Calculated properties

C2H4 adsorbed on the fluorinated m-ZrO2(-111) surface with a surface F density of 18.0 nm⁻², molecularly adsorbed at 0.75 per nm² | rev-vdW-DF2//r2SCAN+rVV10 (remark: not checked against measurements; the surface is metastable, as it has a lower form) | adsorption energy (negative if bound): -0.34 eV
Al(CH3)2Cl adsorbed on Al-terminated γ-TiAl(110) precovered with 4.4 N(CH3)2 per nm², 1.37 nm² cell | optB88-vdW//rev-vdW-DF2 (remark: the same calculation in rev-vdW-DF2 missed its lab check on clean surfaces) | adsorption energy (negative if bound): -0.65 eV
SiCl3CH2CHCH2/NiSi(010) (Ni/Si-terminated, axis convention b < a < c) | optB88-vdW//rev-vdW-DF2 (remark: the same calculation in rev-vdW-DF2 missed its lab check) | adsorption energy (negative if bound): -2.11 eV | formation energy (against CH4(g), SiH4(g), HCl(g) and H2(g)): -1.80 eV
ZnEt2 adsorbed on diamond(111), with one H on each top C atom, molecularly adsorbed at 1.14 per nm² | ωB97M-V//r2SCAN+rVV10 (remark: not checked against measurements) | adsorption energy (negative if bound): -0.56 eV
Cl adatom on Cl-precovered (5.6 per nm²), Al-terminated RuAl(100), lateral cell area: 1.07 nm² | rev-vdW-DF2 (remark: this method missed its lab check on clean surfaces; the search may have missed a lower arrangement of the layer) | adsorption energy (negative if bound): -3.72 eV | change in adsorption energy from the clean surface (positive if weaker): 0.49 eV
SiF4 adsorbed on bare GaAs(110), coverage 0.74 per nm², intact | RPBE-D3//r2SCAN+rVV10 (remark: the same calculation in r2SCAN+rVV10 missed its lab check) | adsorption energy (negative if bound): -0.25 eV
octafluorocyclobutane adsorbed on fluorinated bixbyite In2O3(111), with 3.4 bridging F per nm², molecularly adsorbed at 0.56 per nm² | RPBE-D3//r2SCAN+rVV10 (remark: not checked against measurements) | adsorption energy (negative if bound): -0.21 eV
acetylacetone (enol) adsorbed on Ge(110), with one H on each top Ge atom, molecularly adsorbed at 0.74 per nm² | HSE06-D3//r2SCAN+rVV10 (remark: not checked against measurements) | adsorption energy (negative if bound): -0.46 eV
α-quartz SiO2(0001) with 9.7 F per nm² and adsorbed BCl3, molecularly adsorbed at 0.70 per nm² | RPBE-D3//r2SCAN+rVV10 (remark: not checked against measurements) | adsorption energy (negative if bound): -0.22 eV
CO2 on GaN(0001) terminated by a 3:1 mix of NH2 and NH3 on the top Ga atoms, molecularly adsorbed at 0.95 per nm² | rev-vdW-DF2//r2SCAN+rVV10 (remark: not checked against measurements; the slab has an unscreened polarization field; at best metastable, as a reacted form is lower in r2SCAN+rVV10) | adsorption energy (negative if bound): -0.18 eV
CoCp2 adsorbed on bare Ni(111), molecularly adsorbed at 1.20 per nm² | r2SCAN+rVV10 (remark: this method missed its lab check; partly dissociated, with a bond stretched by over 18%) | adsorption energy (negative if bound): -2.30 eV
EtSH adsorbed on hydroxylated MgO(111), with 13.1 bridging OH per nm², molecularly adsorbed at 1.09 per nm² | r2SCAN+rVV10 (remark: not checked against measurements) | adsorption energy (negative if bound): -0.45 eV
H2/Mo3Si(110) (Si-terminated, Si precoverage 14.8 nm⁻²), lateral cell area: 1.35 nm² | rev-vdW-DF2 (remark: this method missed its lab check on clean surfaces; the layer has a lower arrangement that the search missed) | adsorption energy (negative if bound): -0.07 eV
AlH(CH3)2 adsorbed on an aluminum-terminated Al3Ta(110) slab precovered with 5.7 iodine atoms per nm², lateral cell area: 1.4 nm² | optB88-vdW//rev-vdW-DF2 (remark: the same calculation in rev-vdW-DF2 missed its lab check on clean surfaces; an adsorbed state may be short-lived) | adsorption energy (negative if bound): -1.55 eV
Al(CH3CH(CH2)CH3)2Br adsorbate on the Al-terminated ZrAl3(110) surface (D0₂₃ structure) | RPBE//rev-vdW-DF2 (remark: the same calculation in rev-vdW-DF2 missed its lab check; some starts fell apart, so it may be short-lived) | adsorption energy (negative if bound): -0.21 eV | formation energy (against Al(s), HBr(g), CH4(g) and H2(g)): 5.03 eV
Rh(EtCp)(cod) adsorbed on Rh(211) precovered with 7.3 CO per nm², 1.78 nm² cell, cod: 1,5-cyclooctadiene | optB88-vdW//rev-vdW-DF2 (remark: the same calculation in rev-vdW-DF2 missed its lab check on clean surfaces) | adsorption energy (negative if bound): -2.09 eV
SiH4 on Ru(10-15) with 5.9 preadsorbed Si atoms per nm², lateral cell area: 1.35 nm² | RPBE//rev-vdW-DF2 (remark: the same calculation in rev-vdW-DF2 missed its lab check on clean surfaces; it may split as it lands) | adsorption energy (negative if bound): -1.21 eV
C2H2 adsorbed on Si(111), with one H on each top Si atom, coverage 0.87 per nm², intact | r2SCAN+rVV10 (remark: not checked against measurements) | adsorption energy (negative if bound): -0.10 eV
surface-bound AlH2I on aluminum-terminated Ni2Al3(10-11) | r2SCAN+rVV10//rev-vdW-DF2 (remark: the same calculation in rev-vdW-DF2 missed its lab check) | adsorption energy (negative if bound): -2.67 eV | formation energy (against Al(s), HI(g) and H2(g)): -2.65 eV
AlMe2(OiPr) adsorbed on fluorinated anatase TiO2(101), with 5.2 terminal F and 5.2 bridging F per nm², molecularly adsorbed at 0.86 per nm² | rev-vdW-DF2//r2SCAN+rVV10 (remark: not checked against measurements; counts from the monomer, though the vapour can be largely dimers) | adsorption energy (negative if bound): -1.43 eV
atomic Br on tetragonal-phase WSi2(112), Si termination, precovered by 6.4 Br per nm², lateral cell area: 1.24 nm² | r2SCAN+rVV10//rev-vdW-DF2 (remark: the same calculation in rev-vdW-DF2 missed its lab check on clean surfaces; the surface itself rearranges; the layer rearranges into a higher form than its reference, and a lower one may exist; the layer has a lower arrangement that the search missed) | adsorption energy (negative if bound): -2.75 eV | change in adsorption energy from the clean surface (positive if weaker): 0.67 eV
SiH4 on Si-terminated tetragonal MoSi2(112) with 6.5 preadsorbed I atoms per nm², lateral cell area: 1.24 nm² | optB88-vdW//rev-vdW-DF2 (remark: the same calculation in rev-vdW-DF2 missed its lab check on clean surfaces; the surface itself rearranges; the layer has a lower arrangement that the search missed) | adsorption energy (negative if bound): -0.37 eV | change in adsorption energy from the clean surface (positive if weaker): -0.09 eV
MoO2I2 on Mo(110) with 14.3 preadsorbed Al atoms per nm², lateral cell area: 1.12 nm² | RPBE//rev-vdW-DF2 (remark: the same calculation in rev-vdW-DF2 missed its lab check on clean surfaces; it may split as it lands) | adsorption energy (negative if bound): -2.37 eV | change in adsorption energy from the clean surface (positive if weaker): 1.64 eV
HBr adsorbed on the clean InAs(110) surface, molecularly adsorbed at 0.64 per nm² | RPBE-D3//r2SCAN+rVV10 (remark: the same calculation in r2SCAN+rVV10 missed its lab check; at best metastable, as a reacted form is lower in r2SCAN+rVV10) | adsorption energy (negative if bound): -0.30 eV